Crystal	Space group	Method	Result
monoclinic YHfPt2 intermetallic	P21/m, No. 11	DFT (r2SCAN)	plasma frequency 3.58 eV; rms Fermi velocity 4.94 ×10⁵ m/s; resistivity times mean free path 19.8 ×10⁻¹⁶ Ω m²; lowest plasma frequency 2.87 eV; highest plasma frequency 4.01 eV; resistivity times mean free path along best axis 15.7 ×10⁻¹⁶ Ω m²
monoclinic Co3(C4O4)2(OH)2	C2/m, No. 12	hybrid DFT (HSE06)	calculated band gap 3.26 eV
cubic Ti2IrAl intermetallic	F-43m, No. 216	DFT (r2SCAN)	states at the Fermi level per eV per atom of its element (Ti 3d) 0.83; states at the Fermi level per eV per atom of its element (Ir 5d) 0.34; states at the Fermi level per eV per atom of its element (Al 3p) 0.062
monoclinic strontium calcium lanthanum sulfide Sr2CaLaS4	P2/m, No. 10	r2SCAN+rVV10	electrons per atom (filled shells, La 5d) 2.1; electrons per atom (filled shells, La 4f) 0.2; band centre from the Fermi level (filled shells, La 4f) -3.69 eV; electrons per atom (filled shells, S 3p) 5.1; band centre from the Fermi level (filled shells, S 3p) -4.41 eV